Simulation summary

[HSE] beta-Ga2O3, Fe_Ga-Mg_Ga complex, charge +1, spin 3/2, on the Ga site with 6 O at a mean 2.00 Å and the Ga site with 6 O at a mean 2.00 Å, about C1 symmetry, nucleus: O with 1 Fe at 1.91 Å, 2 Ga at 1.91 to 2.07 Å and 1 Mg at 2.20 Å, 1.91 Å from the atom with the most spin (remark: the ground state is unsure): principal component of A(¹⁷O) with the smallest absolute value = 5.14 MHz, ¹⁷O principal hyperfine coupling constant (middle by magnitude) = -6.25 MHz, largest-magnitude principal value of the ¹⁷O hyperfine tensor = -8.80 MHz, core-polarization contribution to the ¹⁷O isotropic hyperfine coupling constant = -1.01 MHz
[HSE] m-HfO2, Ba_Hf-C_O complex, charge +1, spin 1/2, on the O site with 3 Hf at a mean 2.08 Å, about C1 symmetry, nucleus: O with 4 Hf at 2.09 to 2.25 Å, 2.62 Å from the atom with the most spin (remark: this charge is never the stable one): principal component of A(¹⁷O) with the smallest absolute value = -9.39 MHz, ¹⁷O principal hyperfine coupling constant (middle by magnitude) = -9.41 MHz, largest-magnitude principal value of the ¹⁷O hyperfine tensor = -18.6 MHz, core-polarization contribution to the ¹⁷O isotropic hyperfine coupling constant = 2.08 MHz
[HSE] baddeleyite (ZrO2), Ge_Zr-Mg_Zr complex, charge -1, spin 1/2, about C1 symmetry, nucleus: O with 3 Zr at 2.12 to 2.16 Å and 1 O at 2.14 Å, 2.14 Å from the atom with the most spin (remark: this charge is never the stable one): principal component of A(¹⁷O) with the smallest absolute value = -5.24 MHz, ¹⁷O principal hyperfine coupling constant (middle by magnitude) = -5.51 MHz, largest-magnitude principal value of the ¹⁷O hyperfine tensor = -203 MHz, core-polarization contribution to the ¹⁷O isotropic hyperfine coupling constant = 56.5 MHz